DFT results

compound, symmetry, case, theory, remark, result, lab value
NbNiC, Pmma, -, DFT-PBE, -, maximum local spin moment 0.000 μ_B, -
K2PbSnCl6, P4/mmm, -, PET-MAD-S 1.6 (machine-learned potential), -, cell volume per atom 34.8 Å³/atom, -
RbKO8Br2, R3m, -, PBE+D3(BJ), -, calculated E_g (direct) 2.824 eV, -
Mo2Ta2Se3Te5, -, isolated sheet, PBE+D3(BJ), doubtful, work function 4.69 eV, -
Pb2HfSnO6, C2/m, -, DFT (LDA), -, transverse sound velocity v_t of the polycrystalline aggregate 2.757 km/s; Debye temperature from elastic wave velocities 388.3 K, -
sinoite (Si2N2O), -, uniaxial strain ∥ [100]: +2.4%, DFT (LDA), -, static dielectric constant ε_0 6.2, "Si2N2O (Cmc21): static permittivity = 6.1 (ceramic, sintered with lithium oxide additive)"
TlGaS2, P-6m2, -, PBE+D3(BJ), -, bulk modulus B 30 GPa, -
VTi3Si4, Pmmm, (001)-plane biaxial strain: -0.5%, MACE-MPA-0 (machine-learned potential), -, cell volume per atom 14.0 Å³/atom, -